First-principles data

Crystal & Symmetry & Case & Theory & Result \\
\hline
Hf$_{5}$Pd & No. 65 & - & DFT-PBEsol & near-Fermi-level density of states (DOS, window half-width ≈ 0.2 eV) 1.186 states/eV per atom \\
niobium disulfide & No. 166 & +4.5% strain along the [1$\bar{1}$00] axis, no transverse cell relaxation & rVV10 & near-Fermi-level density of states (DOS, window half-width ≈ 0.2 eV) 0.712 states/eV per atom; ⟨v$_{F}$⟩ 3.823 10⁵ m/s; strain energy per atom 16.77 meV atom⁻¹; axial stress under uniaxial loading (tensile positive) 5.652 GPa \\
Pt$_{5}$Cu & No. 187 & - & DFT-HSE06 & near-Fermi-level density of states (DOS, window half-width ≈ 0.2 eV) 0.835 states/eV per atom \\
Fe2Si & P-62m & at 6 GPa & WC & near-Fermi-level density of states (DOS, window half-width ≈ 0.2 eV) 0.890 states/eV per atom; spin polarization ratio near the Fermi energy -18.36 %; highest spin magnetic moment among all atomic sites 1.770 μ_B \\